{"compound": "Ni4Pt4Fe", "space_group": "I4/mmm", "method": "GGA-PBEsol", "incompressibility [GPa]": 248}
{"compound": "VW2HfC4", "space_group": "I4/mmm", "method": "GGA-PBEsol", "incompressibility [GPa]": 336}
{"compound": "Al2RuCu", "space_group": "Fm-3m", "method": "BEEF-vdW", "incompressibility [GPa]": 157}
{"compound": "Ta4ON", "space_group": "I-4m2", "method": "GGA-PBEsol", "incompressibility [GPa]": 280}
{"compound": "PtCsRbC2", "space_group": "P3m1", "method": "PET-MAD-S 1.6 (machine-learned potential)", "incompressibility [GPa]": 39}
{"compound": "Ir4Ga3Al", "space_group": "P4/mmm", "method": "PET-OMat-S (machine-learned potential)", "incompressibility [GPa]": 215}
{"compound": "Ni5Ge", "space_group": "C2/m", "method": "MACE-MPA-0 (machine-learned potential)", "incompressibility [GPa]": 193}
{"compound": "AlAgCo2", "space_group": "P3m1", "method": "SevenNet-l3i5 (machine-learned potential)", "incompressibility [GPa]": 179}